Simulation summary

formula; theory; remark; log10 of the pseudo-first-order rate constant in s⁻¹ at 100 Pa of co-reactant and 200 °C; log10 of the pseudo-first-order rate constant in s⁻¹ at 100 Pa of co-reactant and 300 °C; log10 of the pseudo-first-order rate constant in s⁻¹ at 100 Pa of co-reactant and 400 °C
gas-phase reaction SiH3(NMe2) + NH3 → SiH3(NH2) + HNMe2; transition-state theory on ωB97M(2)//PBE0-D3(BJ); "not checked against measurements; the barrier from the reactants' complex may be much higher"; -10.6; -8.4; -6.9
gas-phase reaction Ti(OEt)4 + NH3 → Ti(NH2)(OEt)3 + EtOH; transition-state theory on ωB97M-V//PBE0-D3(BJ); "not checked against measurements; the saddle lies below the separated products; the barrier from the reactants' complex may be much higher"; -4.3; -3.1; -2.3